At the r2SCAN+rVV10 level, the reaction Si-H + CH3OH → Si-OCH3 + H2 of one molecule with one Si-H bond in hydrogenated amorphous silicon carbonitride (SiCN:H) with 39% H (modelled as Si36N22C28H54) (at one 1.5 Å bond picked as typical, with the attacked Si bonded to 1 H, 1 N and 2 C, and the leaving H to 1 Si, before the molecule comes) (remark: the glass is a bond-switching model) shows an atoms-in-molecules (AIM) charge on the Si undergoing attack of 2.77 e and an AIM charge on the departing hydrogen atom of -0.67 e.